r²SCAN+rVV10 predicts that Pt2GeSi (Pmma) has a density of states N(E) averaged over approximately EF ± 0.2 eV of 0.150 states/eV per atom.
HSE06 predicts that a (110) slab of YbHg (#221) (7.8 Å thick layer) (remark: doubtful) has a density of states N(E) averaged over approximately EF ± 0.2 eV of 0.726 states/eV per atom.